* Σ3 (112)[1-10] symmetric tilt grain boundary (coherent twin) in bcc Ta: PBEsol with spin–orbit coupling + Landauer transport (remark: the same calculation in r2SCAN missed its lab check) resistance–area product (RA) 0.356 fΩ m², mean reflection coefficient for electrons 38.6 %, ballistic Landauer conductance per unit area 1.085 ×10¹⁵ S/m²
* wurtzite-structure Al0.75Sc0.25N with 12.5% of its cation sites occupied by In, stress-free, one quasi-random Al30Sc12In6N48 cell: r²SCAN+rVV10 vL along c at constant D 8.45 km/s